Simulation summary

Formula & Case & Method & Remark & per-cell infrared absorption intensity for light polarized normal to the surface [km/mol] \\
\hline
α-cristobalite SiO$_2$(101) with a single-silanol density of 4.9 nm⁻² & band of the bend of OH bonded to Si (the lower in wavenumber of 2 such; one mode per cell) at the reacting site after the step O-H* + SiMe3(NEt2) → O-SiMe2(NEt2)* + CH4, simulation cell of 1.6 nm² & rev-vdW-DF2 & not checked against measurements; the product may have lower forms & 1.2 \\